Computed values

Crystal  System  Method  Remark  CBM depth below vacuum [eV]
WMoS2Se2  sheet, +2.25% biaxial strain in its plane  PBE  -  4.3
In2SeS  sheet  HSE06@PBE  doubtful  4.4
ZrS2  2D slab  HSE06@PBE  -  4.8
BiSb3Te6  2D slab  r2SCAN+rVV10  -  4.2
MoSe2  2D slab, uniaxial Δa/a0 = -0.5%, with a the shortest lattice vector  HSE03  -  3.9
ordered W0.5Mo0.5S2  2D slab, biaxial in-plane strain ε = +0.5%  PBE  -  4.2
Sn6MgZnO8  2D slab  HSE06  doubtful  1.9
MoS2  2D slab, biaxial in-plane strain ε = +1.2%  LDA  -  4.4